DFT (r2SCAN) run on low-density amorphous structure of InGaZnO4 at 5.24 grams per cubic centimetre, O atom (bonded to 2 In and 1 Zn; 4.00 Å from the defect) at an O vacancy holding two H (charge +2; as one H on metal and a hydroxyl; the missing O was bonded to 2 Ga and 1 Zn; nearest metals Ga at 1.8 Å, Zn at 2.0 Å, Ga at 2.7 Å, Zn at 3.1 Å and Zn at 3.6 Å) (remark: not checked against measurements; a learned potential made the glass; without the cell's charged background, about 0.2 eV higher per unit of positive charge; with the core hole its sign may differ) finished: initial-state O 1s core-level binding energy shift relative to the O average in the defect-free film = -0.34 eV, initial-state ΔBE(O 1s) vs. the same atom without the defect = 0.10 eV
HSE06 on r2SCAN geometries run on SiC (F-43m), In on Si's site at the extrinsic stacking fault on (111), charge -1 (remark: not checked against measurements) finished: dopant segregation energy at the site closest to the fault plane, taken from the side of the polar fault with the lower dopant energy, negative values meaning segregation is favored = 0.070 eV, minimum segregation energy over sites near the planar fault, for the side of the polar fault on which the defect has the lower energy, negative if bound to the fault = -0.035 eV
ωB97M-V//PBE0-D3(BJ) run on gas-phase reaction Si(OMe)3(OtBu) → Si(OH)(OMe)3 + Me2C=CH2 (remark: not checked against measurements) finished: enthalpy of activation, ΔH‡, at T = 298 K for one step = 226.6 kJ/mol, Gibbs free energy of activation at 298 K and 1 bar (one step) = 223 kJ/mol, Gibbs free energy of activation at 500 K and 1 bar (one step) = 220 kJ/mol, Gibbs free energy of activation at 700 K and 1 bar (one step) = 218 kJ/mol
r2SCAN+rVV10 run on amorphous HfO2 with 6.7 F per nm², etch step *HfF5 + HCl(g) → *HfF5-Cl + H (on 1 O) (HCl splitting its H-Cl bond), at a site where one Hf atom starts bonded to F at 1.89, F at 2.06, F at 2.09, F at 2.15, F at 2.16, O at 1.96 Å, 1.19 nm² cell (remark: not checked against measurements; one patch of a glass that a learned potential made; one site of one small amorphous model; the surface is metastable, as it has a lower form) finished: forward activation barrier starting from the adsorbed reactant = 0.31 eV, relative energy of the transition state, with the separated reactants as zero = -0.09 eV, reverse activation energy = 0.25 eV, overall barrier (largest rise from any state to a later one) = 0.31 eV
rev-vdW-DF2//r2SCAN+rVV10 run on clean Mo(110) surface, reaction MoCl5 → MoCl4* + Cl* at a full inhibitor layer of butanal (bound by butanal → C4H7O* + ½ H2; 5.9 per nm²), 1.54 nm² cell (remark: not checked against measurements; other bonds change too; the inhibitors move aside, over an unknown barrier) finished: energy of the adsorbed products relative to the separated reactants = -1.11 eV
r2SCAN+rVV10//rev-vdW-DF2 run on SiF3CH3 adsorbed on Ni-terminated δ-Ni2Si(100) (axes b < a < c) (remark: the same calculation in rev-vdW-DF2 missed its lab check on binding energies) finished: harmonic-oscillator adsorption free energy at 10 Pa, 200 °C = 0.55 eV, harmonic-oscillator adsorption free energy at 10 Pa, 300 °C = 0.78 eV, harmonic-oscillator adsorption free energy at 10 Pa, 400 °C = 1.01 eV
RPBE//r2SCAN+rVV10 run on otherwise unpassivated Si(001)-(2×1), reaction PH2* → PH* + H* (decomposition of an adsorbed fragment; the group's H moves to a surface Si atom that is two bonds from its site, and its P atom bonds to a surface Si atom that is two bonds from its site) at the two atoms of one dimer (Si-PH2 and Si-H), 2.36 nm² cell (remark: r2SCAN+rVV10 missed its lab check on barriers; a bare dimer is flat rather than buckled in some state; a spin crossing wasn't calculated) finished: activation energy Ea = 1.26 eV
RPBE//rev-vdW-DF2 run on the reaction SiHCl3* → SiHCl2* + Cl* on Si-terminated Mo5Si3(110) (remark: the reactant is unbound in this method, so this means little) finished: Ea from the adsorbed reactant = 0.69 eV
optB88-vdW//rev-vdW-DF2 run on the reaction CpH* → (Cp)* + H* on Si-terminated PtSi(011) (axes b < a < c) (remark: the same calculation in rev-vdW-DF2 missed its lab check; a much lower path may exist) finished: Ea from the adsorbed reactant = 1.50 eV, transition-state energy referenced to the vapor-phase reactant = -0.67 eV
DFT (PBEsol) run on titanium(III) nitride (601) (Fm-3m), unreconstructed, vicinal to (100) (remark: not checked against measurements) finished: work function φ = 2.99 eV [expt.: TiN (Fm-3m): work function = 4.7 eV]
CCSD(T)//ωB97X-D3(BJ) run on CHI2 + H⁺ + 2e⁻ channel in the electron ionization of gas-phase CH2I2 finished: 0 K thermochemical threshold energy = 17.67 eV
RPBE//rev-vdW-DF2 run on loss of one Cl atom from adsorbed Al(CH3)3Cl to the W(110) surface, leaving Al(CH3)3* and Cl* (remark: a bond is so stretched that an adsorbate may be little more than its pieces; the barrier may be far too high, as the path may not begin at the reactant's lowest pose; further bonds break past the saddle) finished: Ea from the adsorbed reactant = 1.04 eV